Computed values

When a strontium atom occupying a lanthanum lattice site in rhombohedral perovskite LaAlO3 (μ_tot(q = +1) = 2 μB, μ_tot(q = 0) = 1 μB) is calculated with DD-r²SCAN, the ε(+1/0) − E_v is 0.53 eV and the E_c − ε(+1/0) is 5.72 eV.
When a 5-layer stack of BN in Ab Ba Ac Ca Ac stacking (sites lettered from the bottom, anions in capitals) is calculated with optB86b-vdW (remark: not checked against measurements; this method probably binds layers somewhat too strongly), the interlayer binding energy per unit area per interface is 25.41 meV Å⁻².
We ran r2SCAN on interstitial iridium in beta-Si3N4 (charge -3, atom: Si with 4 N at 1.80 to 1.83 Å and 1 Ir at 2.33 Å, 2.3 Å from the defect) and found that its ground-state Bader charge of Si is 2.93 e and its Δq_Bader(Si) relative to the pristine bulk is -0.15 e.
When the transition state of the gas-phase ligand exchange Hf(N(CH3)2)3Cp + Al(CH3)3 → Hf(N(CH3)2)2(CH3)Cp + Al(N(CH3)2)(CH3)2 (singlet path) is calculated with ωB97X-D3(BJ), the length of the breaking Hf–N bond is 3.82 Å, the Mayer bond order for the Hf-N bond being cleaved is 0.03, the length of the breaking Al–C bond is 2.66 Å, the Mayer bond order for the Al-C bond being cleaved is 0.21, the length of the forming Hf–C bond is 2.29 Å and the Mayer bond order of the incipient Hf···C bond is 0.92.
We ran HSE06 on V_C near the SiO2/4H-SiC(1-100) interface (0.2 Å into the 4H-SiC from interface 2, at a site bonded to 1 O + 3 Si, Fermi level at the VBM of 4H-SiC, against graphite) (remark: one site in one model; the defect moves or rebonds away from this site; not checked against measurements) and found that its formation energy of the +2 charge state is -2.93 eV.
We ran LAK ΔSCF on r²SCAN geometries on an O atom (of a hydroxyl; neighbours In at 2.18 Å (which has 5 O), In at 2.30 Å (6 O), In at 2.31 Å (5 O); H at 0.973 Å; 0.97 Å from the defect) at an O vacancy holding two H (charge +2; as one H on metal and a hydroxyl; the missing O was bonded to 1 In, 2 Ga and 1 Zn; nearest metals Ga at 1.7 Å, Zn at 2.0 Å, In at 2.2 Å, Ga at 2.9 Å and In at 3.8 Å) in non-crystalline In–Ga–Zn oxide with [In]:[Ga]:[Zn] = 2:1:1 (remark: a learned potential made the glass; without the cell's charged background, about 0.2 eV higher per unit of positive charge) and found that its O 1s core-level binding energy shift relative to the O average in the defect-free film is 1.75 eV.
We ran RPBE//rev-vdW-DF2 on Al(CH3)3* on Ru(10-15) at an acac precoverage of 1.8 nm⁻² (1.69 nm² cell, acac: acetylacetonate) (remark: the same calculation in rev-vdW-DF2 missed its lab check on clean surfaces) and found that its adsorption energy (negative values indicate binding) is -1.16 eV.
When intact adsorbed dicobalt hexacarbonyl tert-butylacetylene on bare (-111) surface of monoclinic HfO2 (at a coverage of 0.76/nm²) is calculated with r²SCAN on r²SCAN+rVV10 geometries (remark: at best metastable, as a reacted form is lower), the vacuum level with the adsorbate relative to that of the adsorbate-free surface is -0.06 eV.
When a surface Al atom (bonded to 3 N, and to C of the adsorbate; 1.7 Å below the adsorbate-free surface's top heavy atom) beside intact adsorbed AlMe2Cl on AlN(0001) with a 3:4 ratio of adsorbed F to top-layer Al (at a coverage of 1.00/nm²) is calculated with HSE06 ΔSCF on r²SCAN+rVV10 geometries (remark: its lab check passed, but had no case like this; the slab has an unscreened polarization field; the slab's own field lowers the top's lines by roughly 0.55 eV against the substrate's; at best metastable, as a reacted form is lower; a bond of the surface opens), the Al 2p3/2 relative binding energy (substrate line set to zero) is 0.03 eV.
We ran ωB97M-V/SMD//B3LYP-D4 on the aqueous cleavage of the Si-Sb bond of SiH2(OH)-SbH2 (a cluster model of antimony-doped silicon) by water (helped by NH3) (with 3 extra explicit water molecules and 1 M etchant, via an associative route) (remark: this method missed its lab check) and found that its Gibbs free energy barrier at 25 °C (largest rise from the reactants or any preceding minimum) is 54.7 kJ mol⁻¹, its per-bond log10 TST rate (rate in s⁻¹) for 1 M etchant at T = 25 °C is 3.2 and its log10 k_Eyring (second order, per bond, k in L mol⁻¹ s⁻¹, dilute limit, 25 °C) is 3.2.
When an O atom (bonded to 1 In and 2 Ga at 1.81 to 2.20 Å) in amorphous In-Ga oxide (In:Ga = 3:1) (defect-free, quenched sample 5) is calculated with HSE06 on r²SCAN geometries (remark: such values missed their lab check; a learned potential made the glass), the C_Q(¹⁷O) is 5.68 MHz.
We ran rev-vdW-DF2//r²SCAN+rVV10 on the reaction H2O(g) → O(surface) + H2(g) on O-adsorbed Pd(111) (θ = 7.6 O/nm², initially adsorbate-free surface) (0.79 nm² surface cell) (remark: r2SCAN+rVV10 missed its lab check; a rebuilt layer, which a real surface needn't reach; its electronic state is in doubt; r2SCAN+rVV10's magnetism here may be an artefact) and found that its mean energy of reaction for building up this coverage from zero is 1.36 eV.
We ran r²SCAN+rVV10 on the etch step (*O)SiF3 + HF(g) + MeOH(g) → *OH + CH3OH(g) + SiF4(g) (HF breaking the last Si-O back bond, with MeOH as the proton's relay; once the site has reacted with 2 HF) on amorphous SiO2 surface with a coverage of 4.1 OH/nm² (Si site, reactant r(Si-F) = 1.56, 1.57, 1.57 Å and r(Si-O) = 1.60 Å, rupture of the 1.60 Å bond, A_cell = 1.45 nm²) (remark: one patch of a glass that a learned potential made; one site of one small amorphous model; the surface is metastable, as it has a lower form) and found that its change in outward dipole moment per cell after the reaction step and removal of any gaseous product, relative to the surface before the step is 0.09 e Å.
When polar orthorhombic HfO2 (space group 29) with a cation-site Ce fraction of 12.5% ((111) film, ε_xx = ε_yy = -2%, single SQS cell (Hf28Ce4O64), lowest unconstrained switching pathway found, 32 f.u. switched) is calculated with PBEsol (remark: not checked against measurements; the saddle is unconfirmed), the ΔE_sw (switching barrier) is 25.8 meV per formula unit.
When a cobalt atom occupying a dysprosium lattice site in bixbyite Dy2O3 (8a site, CN = 6 (O), d_avg = 2.28 Å) is calculated with HSE06, the closest cobalt–oxygen distance, charge state +2 is 1.92 Å, the distance of the Co atom from the lattice site, charge +2 is 0.00 Å, the closest cobalt–oxygen distance, charge state +1 is 1.96 Å, the distance of the Co atom from the lattice site, charge +1 is 0.00 Å, the closest cobalt–oxygen distance, charge state 0 is 2.00 Å and the distance of the Co atom from the lattice site, charge 0 is 0.00 Å.
We ran LAK on r²SCAN geometries on a Ga atom (bonded to 5 O; 2.77 Å from the defect) at an O vacancy (charge 0; the missing O was bonded to 3 Ga; nearest metals Ga at 1.5 Å, Ga at 1.6 Å, Ga at 2.8 Å, Ga at 3.1 Å and Ga at 3.7 Å) in a-Ga-Zn-O (cation ratio Ga:Zn = 5:1) (remark: such values missed their lab check; a learned potential made the glass) and found that its ⁷¹Ga quadrupolar coupling constant C_Q is -32.4 MHz.
When the reaction Ge-H* + BCl3 → Ge-Cl* + BHCl2 (ligand's swap with surface hydrogen) on Ge(100)-(2×1):H, one H per surface dimer atom (1.28 nm² surface cell) is calculated with transition-state theory on ωB97M-V//r²SCAN+rVV10 with a CCSD(T) cluster correction (remark: not checked against measurements), the log10(rate/s⁻¹) per free site from the gas at 1 Torr, 100 °C is -3.9, the log10(rate/s⁻¹) per free site from the gas at 1 Torr, 200 °C is -2.7, the log10(rate/s⁻¹) per free site from the gas at 1 Torr, 300 °C is -2.0, the log10(rate/s⁻¹) per free site from the gas at 1 Torr, 400 °C is -1.4, the lg(k/s⁻¹), adsorbed state → TS, at 100 °C is 4.9 and the lg(k/s⁻¹), adsorbed state → TS, at 200 °C is 6.6.
When Mo(N(CH3)2)4* → Mo(N(CH3)2)3* + N(CH3)2* on O-precovered Mo(321) (10.8 O nm⁻²) (surface cell area 1.67 nm²) is calculated with rev-vdW-DF2 (remark: the barrier may be far too high, as the path may not begin at the reactant's lowest pose; the layer rearranges into a higher form than its reference, and a lower one may exist), the molybdenum-nitrogen distance in the activated complex (bond being broken) is 2.49 Å, the ν‡ (magnitude of the imaginary frequency, fixed slab) is 56 cm^-1, the net charge on the adsorbate at the saddle point (Bader partitioning) is -0.16 e and the ZPE(TS) − ZPE(reactant state) is -0.03 eV.
When an extra B atom in amorphous Ru37Ta37N26 (relaxed from the largest voids, mean over sites) is calculated with RPBE on r²SCAN geometries (remark: not checked against measurements; a learned potential made the glass), the solution energy with bulk boron as the reference state is 0.18 eV.
We ran rev-vdW-DF2 on a CoCl2 adsorbate on Si-terminated CoSi2(111) bearing 5.4 Co atoms nm⁻² (surface cell area 1.12 nm²) and found that its d_min(Co_ads-Co_surf) is 2.46 Å, its smallest bond length between Co of the adsorbate and Si of the surface is 2.63 Å, its smallest bond length between Cl of the adsorbate and Co of the surface is 2.25 Å and its Co–Cl bond distance in the adsorbate is 2.28 Å.
We ran r2SCAN on a (211)-oriented ScN surface (Fm-3m) (slab thickness 15.6 Å, 1×1 surface unit cell, geometry optimized, interplanar distance at the cut 0.92 Å, mixed Sc/N termination on both faces) (remark: may depend on the slab's thickness) and found that its work function is 2.07 eV.
When Ca/Zr co-substituted wurtzite AlN with cation-site fractions of 16.7% Ca and 16.7% Zr ((0001) film with ε_xx = ε_yy = -3% in the film plane, one Al32Ca8Zr8N48 SQS supercell, all dipoles reversed together via the layered hexagonal structure) is calculated with HSE06 on r²SCAN+rVV10 geometries, the calculated energy band gap (at the transition state) is 2.36 eV.
We ran r²SCAN on r²SCAN+rVV10 geometries on a surface Si atom (bonded to 4 Ni and Si, and to P of the adsorbate; 0.1 Å above the adsorbate-free surface's top heavy atom; one of 2 alike) beside intact adsorbed PCl3 on clean NiSi(010) (Pnma setting, b the shortest axis) (at a coverage of 0.89/nm²) (remark: the thin slab distorts; the surface is metastable, as it has a lower form; at best metastable, as a reacted form is lower) and found that its Bader charge on Si in the ground state is 0.54 e, its Si Bader charge (core-hole state, incl. hole charge) is -0.36 e and its initial-state ΔBE(Si 2p3/2) range across like atoms (max − min) is 0.20 eV.
When reacted EtOH (split into C2H5O (on Si) and H (on C)) on clean 4H-SiC (11-20) (at a coverage of 0.93/nm²) is calculated with r²SCAN on r²SCAN+rVV10 geometries (remark: other products may be lower), the vacuum level with the adsorbate relative to that of the adsorbate-free surface is -0.38 eV.